Within r²SCAN, CoCuZnGa intermetallic (space group F4̄3m, cubic) (no spin) is found to have a density of 8.88 g/cm³, a cohesive energy of 3.26 eV/atom and a states at Fermi level of 0.622 per eV per atom. The (010) surface of zirconium nickel silicide (Zr₃Ni₂Si₃) (space group Cmcm, orthorhombic) (no spin) was studied in r²SCAN, where its work function equals 3.2 eV. Within r2SCAN+rVV10, CsHfZrTi₄GaSi₉Te₂ (space group Pm, monoclinic) is found to have a formation energy of -0.7 eV/atom. Within r2SCAN+rVV10, K₄Ge₂Te (space group Fd3̄m, cubic) is found to have a volume of 41 Å³/atom. Within r²SCAN, calcium magnesium sulfide (CaMgS₂) (space group R3̄m, rhombohedral) is found to have an electronic permittivity by r2SCAN of 4.81. Within r2SCAN+rVV10, against HSE06's band edges, magnesium-site lithium (LiMg) in magnesium palladium hafnium bromide (Mg₆PdHf₅Br₃₆) (space group P321, trigonal) is found to have a defect's acceptor level, above the valence-band top of 1.36 eV and a defect's deepest level, from the nearer band edge of 0.85 eV. Li₂YPd₂ intermetallic (space group P4/mmm, tetragonal) was studied in r²SCAN, where its volume equals 18 Å³/atom. Within G0W0@r2SCAN, Mg₃SiTe (space group R3̄m, rhombohedral) (start: r²SCAN) is found to have a least direct gap by G0W0 from r2SCAN of 2.25 eV and an excess of the least direct gap over the band gap by G0W0 from r2SCAN of 0.84 eV. ZnAlSbTe (space group Pmn2₁, orthorhombic) was studied in r2SCAN+rVV10, where its formation energy equals -0.4 eV/atom. Within HSE06+TS (on r2SCAN+rVV10's structures), HgV2O6 (space group P-1) (scheme: MBD-FI, parts: layers) is found to have an exfoliation energy in HSE06+TS of 42.5 meV/Å². barium indium oxide (Ba₂In₂O₅) (space group Pbam, orthorhombic) was studied in r2SCAN+U, where its net magnetic moment equals 0.0 μB/atom. Within r²SCAN, CsDy2Ru6Ge4As2 (space group I4/mmm) (remark: 4f moments left out) is found to have a net magnetic moment of 0.0 μB/atom.